Crystal; Symmetry; Functional; net magnetization [μB per atom]
strontium iron niobate; Fm3̄m, cubic; DFT (r2SCAN); 0.00
F₅OPbV; I4, tetragonal; DFT-PBE; 0.00